DFT results

## AlBN2 in P-4m2, +1% equibiaxial strain in (001)
HSE06+BSE results
refractive index n at 589 nm with electron-hole interaction: 2.137

## AgHS in Aem2, +1.5% equibiaxial strain in (100)
G0W0+BSE results
refractive index n at 589 nm with electron-hole interaction: 2.420

## AlSiCN in P3m1, -1.6% uniaxial strain along [11-20]
HSE06+BSE results
refractive index n at 589 nm with electron-hole interaction: 2.497

## aluminum nitride in Fm-3m, (001)-plane biaxial strain: +1%, cell clamped out of plane
HSE06+BSE results
refractive index n at 589 nm with electron-hole interaction: 2.406
expt.: unstrained AlN (P63mc): refractive index = 2.15 (at 413.3 nm)

## CsRbY2O4 in P-6m2, on the lattice of CsRbLa2O4
HSE06+BSE results
refractive index n at 589 nm with electron-hole interaction: 2.100